Simulation summary

r2SCAN+rVV10 gives ordered In₀.₇₅Ga₀.₂₅Sb [#121] a theoretical smallest direct gap of 0.16 eV.
HSE gives 2H-tungsten disulphide [#194] a theoretical smallest direct gap of 2.24 eV and a theoretical energy gap including spin-orbit interaction of 1.52 eV. As measured, it has a smallest direct gap of 1.98 eV (300 K, A exciton transition energy, exciton binding not added) and a band gap of 1.4 eV (indirect, bulk).
HSE gives spinel cadmium aluminum oxide [#227] a theoretical smallest direct gap of 4.49 eV.
HSE predicts that cesium terbium selenide (CsTbSe₄) [#125] (remark: 4f levels left out) has a theoretical smallest direct gap of 1.96 eV and a theoretical energy gap including spin-orbit interaction of 1.26 eV.
DFT-LDA gives acanthite silver(I) sulfide a theoretical smallest direct gap of 0.77 eV. Measurements on it find a band gap of 1.0 eV (low-temperature monoclinic, 298 K).
HSE predicts that FeSbS [P21/c] has a theoretical smallest direct gap of 1.69 eV.
HSE predicts that Cr₂SiO₈ [#147] has a theoretical smallest direct gap of 3.61 eV.
HSE predicts that cadmium manganese iodide (CdMnI₄) [#12] has a theoretical smallest direct gap of 3.26 eV.